Simulation summary

| crystal | space group | case | functional | result | experiment |
|---|---|---|---|---|---|
| zinc-blende ZnSe | F4̄3m | +0.5% uniaxial strain along [110] | r2SCAN meta-GGA | ρ_calc 5.264 g/cm^3; mean distance to the closest neighbouring atom 2.453 Å; shortest Se nearest-neighbour distance 2.453 Å; longest Se–neighbour distance in the first coordination sphere 2.456 Å; mean lateral strain ε_lat -0.147 % | unstrained ZnSe (F-43m): density 5.27 g/cm³ (300 K) |
| PtPdAl₂ | Fm3̄m | - | TM | formation enthalpy -0.89 eV atom⁻¹ | - |
| Ba₃Zn₂O₅ | Immm | - | r2SCAN+rVV10 | formation enthalpy -2.28 eV atom⁻¹ | - |
| BaIn₂P₂ | P6₃/mmc | - | r2SCAN meta-GGA | lowest zone-centre optic mode frequency (negative when imaginary) 34.16 cm-1; directionally averaged lattice thermal conductivity κL at 300 K 7.191 W m⁻¹ K⁻¹; lattice thermal conductivity perpendicular to the c axis at 300 K 8.270 W m⁻¹ K⁻¹; phonon thermal conductivity along the c-axis at 300 K 5.034 W m⁻¹ K⁻¹; κl,avg (300 K, no isotope scattering) 7.236 W m⁻¹ K⁻¹ | - |